Calculated properties

Formula	Symmetry	Case	Functional	Remark	Formation energy with the Fermi level at midgap [eV]
Ca6GaN5	P63/mcm	Li on Ca's site, in the growth that favours it most	r2SCAN with HSE06 band edges	-	1.72
AgMoO2(PO4)	P21/c	Ag vacancy, site 4e at 0.08 0.21 0.13, in the growth that favours it most	r2SCAN with HSE06 band edges	further charges may be stable	0.46
rhombohedral PtS$_{2}$	R$\bar{3}$m, rhombohedral	substitutional As impurity at the S site (As$_{S}$), at the allowed chemical potentials that minimize its formation energy	r2SCAN+rVV10 with HSE06 band edges	further charges may be stable	1.21
triclinic Mg$_{2}$B$_{2}$O$_{5}$	P$\bar{1}$, triclinic	substitutional Be impurity at the B site (Be$_{B}$), Wyckoff position 2i (0.16, 0.12, 0.83), at the chemical potential limit that most favours the defect	r2SCAN with HSE06 band edges	further charges may be stable	0.31
orthorhombic Al$_{2}$Ca$_{5}$Sb$_{6}$	Pbam, orthorhombic	substitutional O impurity at the Sb site (O$_{Sb}$), Wyckoff site 4h, x = 0.02, y = 0.4, z = 0.5, growth conditions giving the lowest defect formation energy	r2SCAN+rVV10 with HSE06 band edges	further charges may be stable	1.33
monoclinic In$_{5}$Bi$_{3}$S$_{12}$	C2/m, monoclinic	interstitial In (In$_{i}$), at the allowed chemical potentials that minimize its formation energy	r2SCAN with HSE06 band edges	further charges may be stable	-0.15
Sr2TaN3	C2/c	N vacancy, site 8f at 0.17 0.34 0.37, in the growth that favours it most	r2SCAN with HSE06 band edges	further charges may be stable	0.28
HgZn2Se3	Cc	interstitial H, in the growth that favours it most	r2SCAN+rVV10 with HSE06 band edges	-	1.34
Zn2P2S6	C2/m	Br on S's site, site 8j at 0.25 0.33 0.25, in the growth that favours it most	r2SCAN+rVV10 with HSE06 band edges	further charges may be stable	1.59
monoclinic Mo$_{2}$InBi$_{3}$O$_{12}$	C2/c, monoclinic	antisite Mo on the In sublattice (Mo$_{In}$), at the allowed chemical potentials that minimize its formation energy	r2SCAN with HSE06 band edges	-	-0.93
orthorhombic NbK$_{3}$Se$_{4}$	Pnma, orthorhombic	substitutional Ti impurity at the Nb site (Ti$_{Nb}$), at the allowed chemical potentials that minimize its formation energy	r2SCAN+rVV10 with HSE06 band edges	further charges may be stable	-0.02
orthorhombic MgSiP$_{2}$	Pna2$_{1}$, orthorhombic	interstitial P (P$_{i}$), at the allowed chemical potentials that minimize its formation energy	r2SCAN with HSE06 band edges	further charges may be stable	2.35
orthorhombic CsAsSe$_{2}$	Pbca, orthorhombic	antisite As on the Se sublattice (As$_{Se}$), Wyckoff 8c, x = 0.02, y = 0.63, z = 0.72, in the chemical potential limit that most favors the defect	r2SCAN+rVV10 with HSE06 band edges	-	0.78
orthorhombic PbS	Cmcm, orthorhombic	Pb-site vacancy (V$_{Pb}$), at the allowed chemical potentials that minimize its formation energy	r2SCAN+rVV10 with HSE06 band edges	further charges may be stable	0.41
sinnerite (Cu$_{6}$As$_{4}$S$_{9}$)	-	substitutional Mg impurity at the Cu site (Mg$_{Cu}$), Wyckoff 1a (0.85, 0.94, 0.61), at the chemical potential limit that most favors the defect	r2SCAN with HSE06 band edges	further charges may be stable	0.81
trigonal ZnMg$_{2}$O$_{3}$	P$\bar{3}$m1, trigonal	substitutional Cl impurity at the O site (Cl$_{O}$), Wyckoff 2d, x = 1/3, y = 2/3, z = 0.83, chemical potentials most favourable to this defect	r2SCAN with HSE06 band edges	-	2.13
monoclinic CdHF$_{13}$As$_{2}$	P2$_{1}$/c, monoclinic	H-site vacancy (V$_{H}$), at the allowed chemical potentials that minimize its formation energy	r2SCAN with HSE06 band edges	-	1.52
wurtzite AlN	P63mc	Sb on Al's site, in the growth that favours it most	r2SCAN with HSE06 band edges	-	4.30
orthorhombic BaSi$_{2}$O$_{2}$N$_{2}$	Pbcn, orthorhombic	substitutional C impurity at the N site (C$_{N}$), at the allowed chemical potentials that minimize its formation energy	r2SCAN with HSE06 band edges	-	2.15
AgIn3P2Se2	P-4m2	Ag vacancy, in the growth that favours it most	r2SCAN+rVV10 with HSE06 band edges	-	0.54
α-Bi$_{2}$O$_{5}$Se	-	Bi-site vacancy (V$_{Bi}$), Wyckoff 4c, x = 0.38, y = 0.25, z = 0.47, in the chemical potential limit that most favors the defect	r2SCAN+rVV10 with HSE06 band edges	further charges may be stable	1.44
tetragonal ordered CuIn$_{0.5}$Ga$_{0.5}$S$_{2}$	I$\bar{4}$, tetragonal	S-site vacancy (V$_{S}$), at the allowed chemical potentials that minimize its formation energy	r2SCAN with HSE06 band edges	-	1.35
marcasite FeTe$_{2}$	Pnnm, orthorhombic	substitutional Br impurity at the Te site (Br$_{Te}$), at the allowed chemical potentials that minimize its formation energy	r2SCAN with HSE06 band edges	-	1.73
defect chalcopyrite Ga$_{2}$ZnSe$_{4}$	I$\bar{4}$, tetragonal	Se-site vacancy (V$_{Se}$), at the allowed chemical potentials that minimize its formation energy	r2SCAN with HSE06 band edges	-	1.81